Calculated properties

Crystal & Case & Functional & Remark & Result \\
\hline
diamond (carbon) & tin-magnesium pair (SnC–MgC), charge +2, spin 1, about C3v symmetry, nucleus: C with 4 C at 1.50 to 1.55 Å, 1.5 Å from the atom with the most spin, mean of 3 alike & HSE06 & probably depends on the cell's size & A(¹³C) principal value (smallest in magnitude) -3.21 MHz; intermediate-magnitude principal value of the ¹³C hyperfine tensor -5.34 MHz; largest-magnitude principal value of the ¹³C hyperfine tensor -5.43 MHz; core-polarization contribution to the ¹³C isotropic hyperfine coupling constant -0.16 MHz \\
reaction Ru(CH3C(O)CHC(CH2)O)(acac)* → Ru(acac)* + CH3C(O)CHC(CH2)O* on Al/Ru-terminated RuAl(110) & acac: acetylacetonate & harmonic transition-state theory on rev-vdW-DF2 & this method missed its lab check on barriers; DFT didn't follow the whole path & log10 of the forward rate constant in s⁻¹ at 200 °C 0.6; log10 of the forward rate constant in s⁻¹ at 300 °C 3.0; log10 of the forward rate constant in s⁻¹ at 400 °C 4.7; 300 °C reverse rate constant per site at unit coverages, log10(k/s⁻¹) -1.9 \\